Simulation summary

gaseous NiH, name: nickel monohydride by r²SCAN-D4//ωB97X-D3(BJ) (remark: not checked against measurements; a ground state's spin is unsure) -> EA (adiabatic) 0.61 eV, VDE of the anion 0.69 eV
an isolated pair of neutral Ni and Rb atoms, lowest electronic state found, relative to the separate atoms by scalar-relativistic ωB97M-V (remark: not checked against measurements) -> potential energy of interaction with the atoms 2 Å apart 0.777 eV, potential energy of interaction with the atoms 2.2 Å apart -0.183 eV, potential energy of interaction with the atoms 2.4 Å apart -0.829 eV
dysprosium-doped tetragonal Hf₀.₅Zr₀.₅O₂ (space group P42/nmc) with Dy on 12.5% of its cation sites and compensating vacancies on 3.12% of its O sites, stress-free, one quasi-random Hf14Zr14Dy4O62 cell by PBEsol (remark: the same calculation in r2SCAN+rVV10 missed its lab check; the tetragonal cell is distorted, and is tetragonal only on average; nearer to cubic than to tetragonal) -> orientationally averaged static dielectric constant, clamped cell 31.8, smallest principal component of the clamped static dielectric tensor 26.9, intermediate principal clamped static permittivity ε^S 33.2, largest principal static relative permittivity ε^S 35.4
metathesis reaction MoO₂F₂ + Zn(C₂H₅)₂ → MoO₂(C₂H₅)F + Zn(C₂H₅)F in the gas phase by r²SCAN-D4//ωB97X-D3(BJ) (remark: not checked against measurements) -> enthalpy change of the reaction at 298 K 3.6 kJ mol⁻¹
gas-phase dissociation SnH2(OH2)⁺ (in loosely held pieces) → SnH2 + H2O⁺ by ωB97M-V//ωB97X-D3(BJ) (remark: not checked against measurements) -> 0 K dissociation energy 5.86 eV
bare Co(0001) slab, MoCl5 adsorbed, 0.84 nm² cell by transition-state theory on r²SCAN+rVV10 (remark: the adsorbed molecule has a nearly broken bond) -> Arrhenius E_des for intact molecular desorption at 250 °C 4.62 eV, log₁₀ of the Arrhenius prefactor for desorption of the intact molecule, in s⁻¹, at 250 °C 17.4, lg(k_des/s⁻¹), molecular desorption, T = 150 °C -37.7, lg(k_des/s⁻¹), molecular desorption, T = 250 °C -27.1, lg(k_des/s⁻¹), molecular desorption, T = 350 °C -20.0, lg(k_des/s⁻¹), molecular desorption, T = 450 °C -14.8
IGZO (InGaZnO₄) (space group No. 10), F-H pair (Fᵢ–Hᵢ), Ga and Zn ordered in rows, charge 0, C1 symmetry, atom: the defect's F, with 1 Ga, 1 H, 2 Zn and 3 O as neighbours by r²SCAN -> on-site force constant along the stiffest axis (all other atoms fixed) 21.0 eV/Å², on-site force constant along the intermediate principal axis (all other atoms fixed) 16.2 eV/Å², on-site force constant along the softest direction (all other atoms fixed) 1.23 eV/Å²
clean Si(100)-p(2×2) buckled-dimer surface after addition of 1.7 HBr per nm², recoil ejection of Br from the surface, kick along the outward normal to the Br atom, which has 1 Br-Si bond to the surface and is outermost, 1.18 nm² cell at 0 K by r²SCAN (remark: Bader's method divides the host's own bonds unreliably) -> mean Bader charge on the bonded Si neighbors before the kick 0.51 e
Ta₂Be (space group No. 140) by RPBE + Boltzmann transport (remark: the same calculation in r2SCAN missed its lab check; the mean free path is too short for Boltzmann transport to be reliable) -> λa at 295 K, electron mean free path from (ρλ)_a/ρph,a 3.52 nm, λc at 295 K, electron mean free path from (ρλ)_c/ρph,c 3.72 nm, a-axis electron mean free path at 295 K (current-weighted average) 3.96 nm, c-axis electron mean free path at 295 K (current-weighted average) 4.08 nm
gas-phase dissociative electron attachment e⁻ + Ga(C5Me5)Me2 → Ga(C5Me5)Me + CH3⁻ by B2GP-PLYP-D3(BJ)//ωB97X-D3(BJ) (remark: not checked against measurements) -> Eth (thermochemical, 0 K) 3.07 eV
α-cristobalite SiO2(101) with 4.9 NH2 per nm², surface Si atom (bonded to 4 O; 3.0 Å below the surface's top heavy atom; one of 4 alike) by HSE06 ΔSCF on r²SCAN+rVV10 geometries (remark: its lab check passed, but had no case like this; one of several forms of this termination; the surface is metastable, as it has a lower form) -> Si 2p3/2 ionization potential (IP, relative to vacuum, aligned to one experimental line) 106.99 eV
InTaS2 (space group P-6m2), r2SCAN structure by PBEsol -> Sharvin conductance per unit area through the (0001) plane 0.220 ×10¹⁵ S/m², Sharvin conductance per unit area through the (101̄0) plane 0.360 ×10¹⁵ S/m², Sharvin conductance per unit area through the (112̄0) plane 0.357 ×10¹⁵ S/m², Sharvin conductance per unit area through the (101̄1) plane 0.364 ×10¹⁵ S/m²
reaction Ru(PhEt)(chd)* → Ru(chd)* + PhEt* on Ru(0001) precovered with 0.6 PhEt per nm², 1.59 nm² cell, PhEt: ethylbenzene, chd: 1,3-cyclohexadiene by RPBE//rev-vdW-DF2 (remark: the clean surface's value is doubtful; DFT didn't follow the whole path) -> difference in gas-referenced transition-state energy between the covered and clean surfaces (covered − clean) 0.03 eV
entrance-channel complex of the gas-phase TiBr₄ + CH₃OH → Ti(CH₃O)Br₃ + HBr protolysis, singlet by ωB97X-D3(BJ) -> r(H–Br) for the bond made in the reaction 2.62 Å, H–Br Mayer BO (bond made in the reaction) 0.03
AbBcA BaCcB configuration of double-layer In₂S₃ (α-In₂Se₃ structure type, outer cations tetrahedral, inner cations octahedral), sites lettered from the bottom, anions in capitals by r²SCAN+rVV10 (remark: not checked against measurements; a layer's own planes slip at some shifts, so it may keep its form only by symmetry) -> distance from the top atomic plane of the lower layer to the bottom atomic plane of the upper layer 2.986 Å, ΔV (top vacuum − bottom vacuum) -3.7 mV, interlayer shear mode frequency in the rigid-layer approximation 15.3 cm-1, layer-breathing mode (LBM) frequency for rigid layers 25.8 cm-1, electrostatic potential offset Δφ of the upper layer relative to the lower (averaged over atomic positions) -3.8 mV, net number of electrons transferred per unit area from the lower layer to the upper layer -0.29 ×10¹² cm⁻²
aqueous cleavage of the Ti-O bond of Ti(OH)3-OSi(OH)3 (a cluster model of a silicate of Ti) by acid hydrolysis with H3O⁺, 3 further explicit waters, etchant at 1 mol/L, hydrolysis by LC-ωPBE-D3(BJ)/SMD//B3LYP-D4 (remark: this method missed its lab check; the metal has fewer neighbors than in many solids, so may react far more easily than its film; the metal may hold too few waters; ωB97M-V's barriers on metals are below measured ones; forms with a further bridge, which can be much lower, were left out) -> ΔG‡(25 °C, largest rise from reactants or any earlier minimum) 38.2 kJ mol⁻¹, log10 of the Eyring rate constant per bond (s⁻¹) at 25 °C and 1 M etchant 6.1